## bare amorphous Al2O3, surface Al atom (bonded to 4 O, and to Cl of the adsorbate; 1.0 Å below the adsorbate-free surface's top heavy atom) beside intact adsorbed TiCl4, coverage 0.90 per nm²
r2SCAN ΔSCF on r2SCAN+rVV10 geometries results
remark: its lab check passed, but had no case like this; one small patch, and a learned potential made the glass; its calibration, in a metal, may not carry over; at best metastable, as a reacted form is lower
EB(Al 2p3/2) (adsorbate-free surface E_vac = 0, calibrated to one experimental line): 80.55 eV